Calculations on the Sc-H pair (Sc_Hf–H_i) in o-HfO2 (Pca2_1) (charge -1, spin 1/2, about C1 symmetry, nucleus: Hf with 7 O at 2.04 to 2.26 Å, 2.6 Å from the atom with the most spin) with PBEsol on HSE06 geometries (remark: hardly checked against measurements for such a metal; this charge is never the stable one; the electron may be partly the host's own; the orbital term is left out, and may be large; the isotropic part lacks core polarization) yield an isotropic ¹⁷⁷Hf hyperfine coupling a of 15.0 MHz and an axial ¹⁷⁷Hf hyperfine coupling b (A∥ = a + 2b) of 8.97 MHz.